Q: What does the study of doping limits (r2SCAN, against HSE06's band edges) give for BaCa2In6O12 (P-6)?
A: The n-type doping limit below the conduction-band bottom is 1.34 eV and the p-type doping limit above the valence-band top is 1.27 eV.

Task: estimate the the study of doping limits (r2SCAN+rVV10, against HSE06's band edges) result for orpiment (arsenic(III) sulfide) (P21/c).
Answer: n-type doping limit below the conduction-band bottom 0.38 eV and p-type doping limit above the valence-band top 0.07 eV

Q: What does the study of doping limits (r2SCAN, against HSE06's band edges) give for trigonal NaLiCdO2 (P3m1)?
A: The n-type doping limit below the conduction-band bottom is 0.258 eV and the p-type doping limit above the valence-band top is 1.01 eV.

Q: What does the study of doping limits (r2SCAN, against HSE06's band edges) give for monoclinic PrCuSe2 (P21/c)?
A: The n-type doping limit below the conduction-band bottom is 0.81 eV, the p-type doping limit above the valence-band top is -0.01 eV and the lower doping limit is -0.01 eV.

Q: What does the study of doping limits (r2SCAN+rVV10, against HSE06's band edges) give for monoclinic Ag2CdSnTe2Se2 (C2)?
A: The n-type doping limit below the conduction-band bottom is 0.04 eV and the p-type doping limit above the valence-band top is 0.19 eV.

Q: What does the study of doping limits (r2SCAN+rVV10, against HSE06's band edges) give for monoclinic KSbP2S6 (P21)?
A: The n-type doping limit below the conduction-band bottom is 0.92 eV and the p-type doping limit above the valence-band top is 0.79 eV.

Task: estimate the the study of doping limits (r2SCAN+rVV10, against HSE06's band edges) result for hexagonal RbYTe2 (P63/mmc).
Answer: n-type doping limit below the conduction-band bottom -0.98 eV, p-type doping limit above the valence-band top -0.59 eV and higher doping limit -0.59 eV

Q: What does the study of doping limits (r2SCAN, against HSE06's band edges) give for InO(OH) (Pmn21)?
A: The n-type doping limit below the conduction-band bottom is -0.38 eV.

Task: estimate the the study of doping limits (r2SCAN+rVV10, against HSE06's band edges) result for cubic magnesium telluride (MgTe) (F-43m).
Answer: n-type doping limit below the conduction-band bottom -0.04 eV, p-type doping limit above the valence-band top 0.31 eV and lower doping limit -0.04 eV

Q: What does the study of doping limits (r2SCAN, against HSE06's band edges) give for tetragonal Cd5OS4 (I-4m2)?
A: The n-type doping limit below the conduction-band bottom is -1.23 eV and the p-type doping limit above the valence-band top is 0.93 eV.

Q: What does the study of doping limits (r2SCAN+rVV10, against HSE06's band edges) give for monoclinic Zn2Sn2As3P (C2)?
A: The n-type doping limit below the conduction-band bottom is -0.10 eV, the p-type doping limit above the valence-band top is -0.16 eV and the higher doping limit is -0.10 eV.

Task: estimate the the study of doping limits (r2SCAN, against HSE06's band edges) result for triclinic BaSc2(SeO3)4 (P-1).
Answer: n-type doping limit below the conduction-band bottom 2.35 eV

Task: estimate the the study of doping limits (r2SCAN, against HSE06's band edges) result for tetragonal Li2SnSiS4 (I-42m).
Answer: n-type doping limit below the conduction-band bottom 1.112 eV

Q: What does the study of doping limits (r2SCAN, against HSE06's band edges) give for tetragonal ZnBeTe2 (P-4m2)?
A: The n-type doping limit below the conduction-band bottom is 0.81 eV and the p-type doping limit above the valence-band top is -0.75 eV.

Q: What does the study of doping limits (r2SCAN, against HSE06's band edges) give for monoclinic ZnBe2Te3 (Cc)?
A: The n-type doping limit below the conduction-band bottom is 0.87 eV and the p-type doping limit above the valence-band top is -0.80 eV.

Q: What does the study of doping limits (r2SCAN, against HSE06's band edges) give for tetragonal SrBeS2 (I-42d)?
A: The n-type doping limit below the conduction-band bottom is 1.78 eV, the p-type doping limit above the valence-band top is -0.28 eV and the higher doping limit is 1.78 eV.

Task: estimate the the study of doping limits (r2SCAN, against HSE06's band edges) result for Ga4SnSb2Te (I-42m).
Answer: n-type doping limit below the conduction-band bottom 0.36 eV, p-type doping limit above the valence-band top 0.10 eV and lower doping limit 0.10 eV

Q: What does the study of doping limits (r2SCAN+rVV10, against HSE06's band edges) give for stannite Cu2ZnSiTe4 (I-42m)?
A: The n-type doping limit below the conduction-band bottom is 0.692 eV and the p-type doping limit above the valence-band top is -0.12 eV.

Task: estimate the the study of doping limits (r2SCAN, against HSE06's band edges) result for hexagonal Ba4Nb2O9 (P63/m).
Answer: n-type doping limit below the conduction-band bottom 0.65 eV

Task: estimate the the study of doping limits (r2SCAN, against HSE06's band edges) result for CsCl-type cesium auride (Pm-3m).
Answer: n-type doping limit below the conduction-band bottom -1.56 eV and p-type doping limit above the valence-band top 1.05 eV

Q: What does the study of doping limits (r2SCAN, against HSE06's band edges) give for cubic Ca6HfO8 (Fm-3m)?
A: The n-type doping limit below the conduction-band bottom is 0.26 eV and the p-type doping limit above the valence-band top is 1.94 eV.

Q: What does the study of doping limits (r2SCAN+rVV10, against HSE06's band edges) give for monoclinic ZnGaGeAs3 (Cm)?
A: The n-type doping limit below the conduction-band bottom is 0.15 eV and the p-type doping limit above the valence-band top is -0.22 eV.

Task: estimate the the study of doping limits (r2SCAN, against HSE06's band edges) result for monoclinic AgZnInS3 (Cm).
Answer: n-type doping limit below the conduction-band bottom 0.176 eV and p-type doping limit above the valence-band top 0.24 eV

Task: estimate the the study of doping limits (r2SCAN+rVV10, against HSE06's band edges) result for rhombohedral HgCdSeS (R3m).
Answer: n-type doping limit below the conduction-band bottom -0.60 eV, p-type doping limit above the valence-band top -0.29 eV and lower doping limit -0.60 eV